* Ba3RuCu2O9 [P-3m1], neutral Ba vacancy (site 1 of 2), 30-atom cell: HSEsol total magnetization of the cell 0.896 μB, max. atomic spin moment m_s 0.431 μB
* Sn4CdTe5 [No. 139], (1 0 0) slab, 8.8 Å film: HSE06 hybrid DFT (remark: doubtful: it includes the strain energy of another functional's geometry) γ_surf 0.15 J m-2
* SnZnPdIr [No. 119], (1 0 0) slab, 12.4 Å film: DFT (PBEsol) calculated bandgap 0.00 eV
* BiCaKI6 [No. 149]: r2SCAN+D3(BJ)+SOC (remark: doubtful) CBM effective mass 1.14 m_e
* InFeZr2 [No. 123], (1 1 0) slab, 8.9 Å film: DFT (PBEsol) average distance from each atom to its closest neighbor 2.699 angstrom, slab thickness d between the centres of the outermost atoms 6.880 angstrom, shortest interatomic distance 2.490 angstrom
* half-Heusler IrTaGe: r2SCAN meta-GGA V/N 17.9 A^3/atom
* Ba2Se3 [No. 109], (1 1 0) slab, 10.7 Å film: rev-vdW-DF2 EA 3.72 eV
* Al2Ga5Zn4 [No. 12]: PET-OMat-S (machine-learned potential) (remark: without LO-TO splitting) ω_max(Γ) 250 1/cm
* Co8RuFeZr2 [No. 115]: SOGGA11 mean density of states in a window of roughly ±0.4 eV centred on E_F 1.411 states/eV per atom, electron spin polarization in an energy window around E_F -49.52 %, max. atomic spin moment m_s 2.797 μB
* Al [I4/mmm], Ru substituting for Al, 1.56% Ru: DFT (PBEsol) mean density of states in a window of roughly ±0.4 eV centred on E_F 0.385 states/eV per atom
* NiMn2O8, Tc atom occupying a Mn lattice site (TcMn) in a sheet, 1 in 6: GAM (remark: doubtful: it includes the strain energy of another functional's geometry) substitution energy -2.54 eV
* Zn4Rh2Y [No. 136], (1 0 0) slab, 3.7 Å film: r2SCAN meta-GGA calculated bandgap 0.00 eV
* Zn3Mg2O5 [No. 8]: PBE0 calculated largest energy gap near the Fermi level 4.036 eV, calculated HOMO-LUMO energy gap ΔE_HL 4.036 eV; vs measured: Zn0.6Mg0.4O (alloy, wurtzite, P63mc): optical gap 4.35 eV (film, 298 K, direct-gap plot, excitonic edge, barrier layer, optical transmittance)
* Ta4Mo [I4/m], (100) surface, 7.3 Å film: EAM (force field) γ_surf 2.39 J m-2
* BaRhIrSn2 [I-4m2], (100) surface, 4.4 Å film: r2SCAN meta-GGA mean density of states in a window of roughly ±0.2 eV centred on E_F 0.743 states/eV per atom
* Ir2La5 [No. 15]: MS1 calculated bandgap 0.00 eV